Computed values

formula & space group & system & functional & remark & result \\
\hline
Ba₄SbBiO & I4mm & - & DFT-r2SCAN & - & hole effective mass (harmonic mean over directions) 0.280 m0 \\
YAu₂In & Fm-3m & on the lattice of ZrAu2In & SCAN & doubtful & average electron speed at the Fermi level 9.139 10⁵ m/s \\
CsCaCO₃F & P-6m2 & - & DFT-PBEsol & - & compression modulus 54 GPa \\
InAl₂NAs₂ & Imm2 & -1.5% biaxial strain in the (100) plane & SOGGA & - & average volume per atom 19.1 A^3/atom \\
Sr2MgLi & P4mm & - & rVV10 & - & N(E) within ~0.2 eV of EF 0.614 states/eV per atom; average electron speed at the Fermi level 3.807 10⁵ m/s \\
Rb₂NaGaI₄ & P2/m & at 1 GPa & DFT-r2SCAN & - & maximum distance from I to its first-shell neighbors 3.600 Å; ΔV/V -6.011 % \\
CsPbAlCl6 & P312 & - & DFT-r2SCAN & - & formation energy -1.77 eV/atom \\
CaZnGa₂Al & I-4m2 & +1.5% biaxial strain in the (001) plane & BEEF-vdW & - & N(E) within ~0.2 eV of EF 0.240 states/eV per atom; strain energy 2.629 meV/atom; mean biaxial stress (tension positive) 1.601 GPa \\